Calculated properties

r2SCAN+rVV10 gives a short-circuited TiN(111)/Hf₀.₅Zr₀.₅O₂(001)/TiN(111) capacitor with a polar Pca2_1 film and Ti-terminated electrodes (8 cation planes thick, ordered alloy, rock-salt TiN strained to fit the film, abrupt single-domain model, polarization counted from cubic fluorite, with La in place of all the outermost cations and 1/2 O removed for each outermost cation at its top interface, polarized toward the top interface) (remark: the same calculation in HSE06 missed its lab check; sensitive to spin) an electron barrier (interface that the polarization points away from) of 0.91 eV, an electron barrier (interface that the polarization points toward) of 0.97 eV, a hole barrier (interface that the polarization points away from) of 3.70 eV and a hole barrier (interface that the polarization points toward) of 3.63 eV.